Q: What does r2SCAN meta-GGA give for the (001) surface of VNi in P4/nmm (10.8 Å film)?
A: The E_surf is 3.0 J/m².

Q: What does PET-OMAD-S+D3(BJ) (machine-learned potential) give for ordered In0.8Ga0.2As0.6Sb0.4 (010) in Cm (4.4 Å film)?
A: The E_surf is 0.6 J/m².

Q: What does HISS give for the (100) surface of TaAlB in Cmcm (8.2 Å film) (remark: doubtful: it includes the strain energy of another functional's geometry)?
A: The E_surf is 3.4 J/m².

Task: estimate the DFT-LDA result for AuBi2Sb (10-10) in R-3m (3.7 Å film) (remark: doubtful: it includes the strain energy of another functional's geometry).
Answer: E_surf 0.5 J/m²

Task: estimate the r2SCAN meta-GGA result for the (100) surface of Li2InSbSe4 in I-4m2 (5.6 Å film).
Answer: E_surf 0.1 J/m²

Q: What does r2SCAN meta-GGA give for CaIrMg2 (001) in Cmcm (12.0 Å film)?
A: The E_surf is 0.9 J/m².

Q: What does r²SCAN+rVV10 give for CoFe4Zr5 (110) in P4/mmm (6.6 Å film) (remark: doubtful: it includes the strain energy of another functional's geometry)?
A: The E_surf is 2.1 J/m².

Task: estimate the vdW-DF2 result for γ′-AlNi3 (311) (4.2 Å film) (remark: doubtful: it includes the strain energy of another functional's geometry).
Answer: E_surf 1.8 J/m²